Calculated properties

Si<sub>0.5</sub>Ge<sub>0.5</sub>(100) with OH and H coadsorbed at the Si and Ge sites, respectively, of every dimer, on alternate sides of the row, surface Si atom (bonded to O and 2 Ge, and to F of the adsorbate; 0.7 Å below the adsorbate-free surface's top heavy atom) beside reacted SF6 (split into F4S (with no bond to the surface) and 2 × F (on Si)), adsorbed at an areal density of 0.82/nm²
functional: r2SCAN+rVV10
remark: one random arrangement of the alloy; other products may be lower
bond length d(Si-O): 1.65 angstrom
d<sub>min</sub>(Si–Ge): 2.42 angstrom
largest bonded Si–Ge distance: 2.45 angstrom
interatomic distance of the Si-F bond (substrate to adsorbate): 1.63 angstrom